Calculated properties

[DFT (PBEsol)] Rh in Fm-3m, vacancy-assisted diffusion of substitutional aluminum on rhodium sites, path: the lowest for long-range travel (remark: a rival form or path lies close; this method missed its lab check): lowest principal value of the elastic dipole difference, saddle point minus orientation-averaged ground state (positive = expansive) = -0.3 eV, intermediate principal component of the activation elastic dipole, saddle point minus orientation-averaged ground state (positive if it expands the crystal) = -0.2 eV, largest principal value of the saddle-point elastic dipole tensor relative to the orientationally averaged ground-state dipole tensor (positive for lattice expansion) = 11.2 eV
[r2SCAN+rVV10] a shorted capacitor of polar (Pca21) Hf0.5Zr0.5O2 (111) between Cr(111) electrodes, 6 cation planes thick, ordered alloy, bcc Cr strained to fit the film, abrupt single-domain model, polarization counted from cubic fluorite, at the interface that the polarization points toward (remark: not checked against measurements; the electrode is strained by up to 6.0%): distance along the interface normal from the film's last cations to the 1st electrode layer = 2.41 Å, first-layer buckling of the electrode = 0.09 Å, net charge of the nearer electrode half by Bader partitioning, normalised to interface area = 0.33 e/nm², average net Bader charge of the outermost O in the film = -1.34 e, height of the film's outermost O atom relative to its last cation plane = 1.05 Å
[DD-PBE0 on HSE06 geometries] c-Si, germanium interstitial, charge +1, spin 1/2, about C3v symmetry, nucleus: Si with 4 Si at 2.35 to 2.36 Å, 5.76 Å from the atom with the most spin, mean of 3 alike (remark: this charge is never the stable one; probably depends on the cell's size; the isotropic part lacks core polarization): isotropic part of the ²⁹Si hyperfine tensor = -28.1 MHz, axial component b of the ²⁹Si hyperfine tensor (A∥ = a + 2b) = -0.14 MHz
[B2GP-PLYP-D3(BJ)//ωB97X-D3(BJ)] gaseous AlMeI, name: iodo(methyl)aluminium (remark: not checked against measurements): VIE = 7.49 eV, EA (vertical) = 1.18 eV, adiabatic EA = 1.70 eV, vertical electron detachment energy of the anion = 2.06 eV